{"formula": "rupture of the Si–N linkage of Si(NH2)2(OH)–NH2 (a molecular model of silicon nitride) by H3PO4 and H3O⁺ acting together in water", "case": "explicit solvation by 3 extra waters, 1 molar etchant in preassociated form, associative channel", "xc": "ωB97M-V/SMD//B3LYP-D4", "remark": "this method missed its lab check", "electronic energy change from the separated reactants to the fourth transition state (transfer of hydrogen) [kJ/mol]": -221.3, "electronic energy ΔE of the fourth reaction intermediate (adduct) referenced to infinitely separated reactants [kJ/mol]": -243.0, "electronic energy of the fifth saddle point (breaking of the silicon–nitrogen bond) measured from the separated-reactant limit [kJ/mol]": -183.7, "E_elec(PC) rel. to isolated reactants [kJ/mol]": -269.5}
{"formula": "one adsorbed chromium atom at a step with a triangular microfacet (B type) on the (0001) surface of hafnium", "xc": "r²SCAN+rVV10", "remark": "the slab's magnetism may be an artefact", "step attachment energy at the ascending step edge, relative to the terrace (negative if bound to the step) [eV]": -0.481}